A pair made of substitutional lanthanum on the aluminum site and substitutional gallium on the aluminum site in sapphire (aluminum oxide) (charge +1, spin 1/2, about C1 symmetry, nucleus: Al with 6 O at 1.83 to 1.95 Å, 1.92 Å from the atom with the most spin) was studied in HSE06 (remark: the isotropic part lacks core polarization), where its ²⁷Al isotropic hyperfine coupling constant equals -13.0 MHz and its ²⁷Al anisotropic hyperfine constant b (A∥ = a + 2b) equals 2.08 MHz.

Within r²SCAN on HSE06 geometries, a pair made of substitutional zinc on the aluminum site and substitutional silicon on the aluminum site in 2H-aluminum nitride (charge +1, spin 1/2, about C1 symmetry, nucleus: Al with 4 N at 1.87 to 1.91 Å, 1.91 Å from the atom with the most spin) (remark: the isotropic part lacks core polarization) is found to have a ²⁷Al isotropic hyperfine coupling constant of -20.8 MHz and a ²⁷Al anisotropic hyperfine constant b (A∥ = a + 2b) of 0.59 MHz.